Simulation summary

Cr3Si-type SnMo3 (Fuchs–Sondheimer p = 0, no grain-boundary scattering, averaged over orientations) was studied in RPBE + a Boltzmann size-effect model (remark: not checked against measurements; its bulk resistivity comes from a calculation that missed its lab check), where its film resistivity ρ at t = 5 nm, T = 295 K equals 29.3 μΩ-cm, its film resistivity ρ at t = 10 nm, T = 295 K equals 24.4 μΩ-cm, its film resistivity ρ at t = 20 nm, T = 295 K equals 21.9 μΩ-cm and its film resistivity ρ at t = 50 nm, T = 295 K equals 20.6 μΩ-cm.
AlAg2Li (space group Fm-3m, No. 225) (monocrystalline with (111) top facet, current flow along [10-1], zero surface specularity) was studied in r2SCAN + a Boltzmann size-effect model (remark: not checked against measurements; its bulk resistivity comes from a calculation that missed its lab check), where its film resistivity ρ at t = 5 nm, T = 295 K equals 13.4 μΩ-cm, its film resistivity ρ at t = 10 nm, T = 295 K equals 9.26 μΩ-cm and its film resistivity ρ at t = 20 nm, T = 295 K equals 6.95 μΩ-cm.
Within r2SCAN + a Boltzmann size-effect model, Ni4YSi (space group Cmmm, No. 65) ((001) surface on top, [110] current flow, single-crystal, purely diffuse surfaces, a the shorter of the a and b axes) (remark: not checked against measurements; its bulk resistivity comes from a calculation that missed its lab check) is found to have a film resistivity ρ at t = 5 nm, T = 295 K of 22.0 μΩ-cm, a film resistivity ρ at t = 10 nm, T = 295 K of 18.0 μΩ-cm and a film resistivity ρ at t = 20 nm, T = 295 K of 15.9 μΩ-cm.
zirconium disilicide (space group Cmcm, No. 63) ((010) single crystal, in-plane transport perpendicular to [001], fully diffuse surface scattering (p = 0)) was studied in r2SCAN + a Boltzmann size-effect model (remark: not checked against measurements; its bulk resistivity comes from a calculation that missed its lab check), where its film resistivity ρ at t = 5 nm, T = 295 K equals 24.0 μΩ-cm, its film resistivity ρ at t = 10 nm, T = 295 K equals 19.3 μΩ-cm and its film resistivity ρ at t = 20 nm, T = 295 K equals 16.8 μΩ-cm.
Within r2SCAN + a Boltzmann size-effect model, Cu5Ca (space group P6/mmm, No. 191) ((11-20) single crystal, in-plane transport perpendicular to [0001], fully diffuse surface scattering (p = 0)) (remark: not checked against measurements; its bulk resistivity comes from a calculation that missed its lab check) is found to have a film resistivity ρ at t = 5 nm, T = 295 K of 20.7 μΩ-cm, a film resistivity ρ at t = 10 nm, T = 295 K of 14.3 μΩ-cm and a film resistivity ρ at t = 20 nm, T = 295 K of 10.7 μΩ-cm.
L12 Ag3Mg ((111) single crystal, in-plane transport perpendicular to [10-1], fully diffuse surface scattering (p = 0)) was studied in r2SCAN + a Boltzmann size-effect model (remark: not checked against measurements; its bulk resistivity comes from a calculation that missed its lab check), where its film resistivity ρ at t = 5 nm, T = 295 K equals 10.5 μΩ-cm, its film resistivity ρ at t = 10 nm, T = 295 K equals 6.94 μΩ-cm and its film resistivity ρ at t = 20 nm, T = 295 K equals 5.01 μΩ-cm.
Within r2SCAN + a Boltzmann size-effect model, Al (space group Fm-3m) ((110) top surface, current along [1-10], single crystal with fully diffuse surfaces) is found to have a film resistivity ρ at t = 5 nm, T = 295 K of 5.09 μΩ-cm, a film resistivity ρ at t = 10 nm, T = 295 K of 3.74 μΩ-cm and a film resistivity ρ at t = 20 nm, T = 295 K of 2.98 μΩ-cm.
Within r2SCAN + a Boltzmann size-effect model, TiNi2Cu (space group Pmmn) ((111) top surface, current along [10-1], single crystal with fully diffuse surfaces, with the a axis shorter than b) (remark: not checked against measurements; its bulk resistivity comes from a calculation that missed its lab check) is found to have a film resistivity ρ at t = 5 nm, T = 295 K of 35.5 μΩ-cm, a film resistivity ρ at t = 10 nm, T = 295 K of 27.7 μΩ-cm and a film resistivity ρ at t = 20 nm, T = 295 K of 23.5 μΩ-cm.